Computed values

Q: What does HSE give for Cu2TiO3 (P6_3/mmc, No. 194)?
A: The calculated least direct gap is 3.77 eV, the density is 2.40 g/cm³ and the energy above competing phases is 85 meV/atom.

Task: estimate the r²SCAN result for ordered Mg0.2Hg0.8Se0.1S0.9 (P1, No. 1).
Answer: electronic permittivity by r2SCAN 8.80

Task: estimate the r²SCAN result for Cu as a dilute alloying solute in Ta2W4Mo3 (P4/nmm, No. 129).
Answer: heat of solution of Cu 1.86 eV, heat of solution of Cu at saturation 1.86 eV, change of volume by one atom of Cu -2.2 Å³ and excess of the heat at saturation over that from the element 0.00 eV

Task: estimate the r²SCAN result for an ordered Ni2Sn0.5Ge0.5(100) slab (P2_1/m, No. 11) (spin polarisation off).
Answer: surface energy 1.14 J/m²

Q: What does HSE give for SbAsO4 (P2_1/m, No. 11)?
A: The calculated least direct gap is 4.93 eV.

Q: What does r²SCAN give for the (10-11) surface of Er2RhSi3 (P63/mmc)?
A: The surface energy is 1.40 J/m².

Task: estimate the r²SCAN result for W8Ir2PtC7 (P-6m2).
Answer: formation energy -0.16 eV per atom

Task: estimate the r²SCAN+U+rVV10 result for Co(PO2Cl2)Cl·H2O (P2_1/c, No. 14).
Answer: formation energy -1.34 eV per atom